Calculated properties

Q: What does r2SCAN+rVV10 and r2SCAN give for SiSeS (No. 46)?
A: The polaron-renormalized hole effective mass is 2.2 m_e.

Task: estimate the DFT (r2SCAN) result for LaOBr (No. 129).
Answer: polaron-renormalized hole effective mass 3.3 m_e

Q: What does r2SCAN+rVV10 and r2SCAN give for CH2HgN5 (P21/c)?
A: The polaron-renormalized hole effective mass is 4.5 m_e.

Q: What does r2SCAN+rVV10 and r2SCAN give for Ba2SrCaS4 (No. 10)?
A: The polaron-renormalized hole effective mass is 1.6 m_e.

Task: estimate the r2SCAN+rVV10 and r2SCAN result for MgBeTe2 (No. 31).
Answer: polaron-renormalized hole effective mass 0.62 m_e

Q: What does r2SCAN+rVV10 and r2SCAN give for AuIn5Te8 (No. 5)?
A: The polaron-renormalized hole effective mass is 0.30 m_e.

Q: What does r2SCAN+rVV10 and r2SCAN give for MgHg4S5 (No. 119)?
A: The polaron-renormalized hole effective mass is 0.83 m_e.

Task: estimate the r2SCAN+rVV10 and r2SCAN result for 6H-CdI2 (No. 156).
Answer: polaron-renormalized hole effective mass 2.1 m_e

Q: What does DFT (r2SCAN) give for Ca3AsN (No. 62)?
A: The polaron-renormalized hole effective mass is 0.60 m_e.

Q: What does r2SCAN+rVV10 and r2SCAN give for Cu2MgSnTe4 (No. 121)?
A: The polaron-renormalized hole effective mass is 0.56 m_e.

Q: What does r2SCAN+rVV10 and r2SCAN give for WMo2Te4Se2 (P3m1)?
A: The polaron-renormalized hole effective mass is 1.2 m_e.

Task: estimate the r2SCAN+rVV10 and r2SCAN result for ThTe3 (No. 11).
Answer: polaron-renormalized hole effective mass 0.99 m_e

Task: estimate the r2SCAN+rVV10 and r2SCAN result for Sr6Te5Se (No. 12).
Answer: polaron-renormalized hole effective mass 0.94 m_e

Task: estimate the DFT (r2SCAN) result for Zn2SnGeN4 (No. 82).
Answer: polaron-renormalized hole effective mass 1.4 m_e

Task: estimate the DFT (r2SCAN) result for MgAl2TiO6 (No. 146).
Answer: polaron-renormalized hole effective mass 12 m_e

Task: estimate the DFT (r2SCAN) result for spinel MgRh2O4.
Answer: polaron-renormalized hole effective mass 6.5 m_e